Computed values

Compound & Symmetry & System & Functional & Remark & Result & experiment \\
\hline
brucite-type H$_{2}$CoO$_{2}$ & - & (0001) plane strained biaxially by -1% & r2SCAN+rVV10 & - & unit cell dimension a 3.089 Å; cell parameter along the c axis 4.552 Å; ρ 4.104 g/cm^3; average nearest-neighbor distance 1.190 Å; shortest O–neighbor distance in the first coordination shell 0.968 Å; largest O–ligand distance in the first coordination shell 0.968 Å & unstrained H2CoO2 (CdI2 type, P-3m1): a = 3.179, c = 4.609 Å; unstrained H2CoO2 (β, C6 type, P-3m1): density 3.81 g/cm³ \\
HfZrO$_{4}$ (hafnium zirconium oxide) & Cmmm & - & DFT (PBE) & - & E − E(Pmmn) -11.01 meV per atom & - \\
LaScF$_{6}$ (lanthanum scandium fluoride) & P$\bar{3}$m1 & - & DFT (PBE) & - & formation enthalpy -3.92 eV atom⁻¹ & - \\
Ta$_{2}$Nb$_{3}$C$_{5}$ (tantalum niobium carbide) & P$\bar{6}$m2 & - & DFT (PBE) & - & average DOS within approximately ±0.2 eV of the Fermi level 0.793 states/eV per atom & - \\
CuI (copper iodide) & P3m1 & - & r2SCAN+D3(BJ) & - & unit cell dimension a 4.097 Å; cell parameter along the c axis 21.53 Å; ρ 6.061 g/cm^3; average nearest-neighbor distance 2.577 Å; shortest I–neighbor distance in the first coordination shell 2.575 Å; largest I–ligand distance in the first coordination shell 2.668 Å & CuI (marshite, F-43m): density 5.68 g/cm³ (measured specific gravity) \\
In$_{2}$AlP$_{3}$ (indium aluminum phosphide) & I$\bar{4}$m2 & - & PET-OMAD-S (machine-learned potential) & without LO-TO splitting & highest optical phonon frequency at Γ 404 cm⁻¹ & - \\
Al$_{3}$P$_{2}$As & P3m1 & (0001) plane strained biaxially by +1.6% & SevenNet-0 (machine-learned potential) & - & ΔE vs. the undeformed cell 5.363 meV per atom; average of the two in-plane principal stresses (tension taken as positive) 2.468 GPa & - \\
Hf2TiO6 & I4/mmm & at 4 GPa & DFT (PBEsol) & - & unit cell dimension a 3.490 Å; cell parameter along the c axis 14.81 Å; ρ 9.218 g/cm^3; average nearest-neighbor distance 2.128 Å; shortest Ti–neighbor distance in the first coordination shell 2.107 Å; largest Ti–ligand distance in the first coordination shell 2.107 Å & - \\